surface reaction NH2(a) → NH(a) + H(a) on Ru(0001) at a pre-existing NH coverage of 9.8 nm⁻², simulation cell of 1.02 nm² in the surface plane
functional: RPBE//rev-vdW-DF2
remark: the layer rearranges into a higher form than its reference, and a lower one may exist; the barrier may be too high, as the path starts above the reactants' lowest state
activation energy (E_a) relative to the adsorbed reactant state: 1.30 eV

amorphous InGaZnO4, 13 O atoms (those within 4 Å of the defect) at an O vacancy (charge 0; the missing O was bonded to 1 In, 1 Ga and 1 Zn; nearest metals Zn at 1.7 Å, Ga at 1.7 Å, In at 2.5 Å, Ga at 2.6 Å and In at 2.9 Å)
functional: r²SCAN
remark: not checked against measurements; a learned potential made the glass; includes a lasting rearrangement of the glass
mean O 1s ΔBE (initial state, same atoms, defective minus defect-free): -0.03 eV